Simulation summary

When cubic Mg4 O8 Si1 Ti1 (F-43m) is calculated with SCAN+rVV10, the formation energy is -3.21 eV per atom.